orthorhombic yttrium oxide Y6O in Pnma was studied in r²SCAN, where its mass density equals 4.67 g/cm³, its energy above the convex hull of competing phases equals 67 meV atom⁻¹, its cohesive energy per atom equals 4.80 eV per atom and its N(EF) equals 0.73 per eV per atom.

Within r²SCAN+U, monoclinic lithium nickel fluoride Li2Ni3F8 in C2/m is found to have a G of 23 GPa and an elastic modulus of 62 GPa.

rhombohedral Sb2Te2S in R-3m was studied in HSE06, where its calculated Eg^dir equals 0.33 eV.

tetragonal ZnAl2GeN4 in I-42m was studied in perturbation theory (r²SCAN), where its ε∞ (AMSET input) equals 4.9.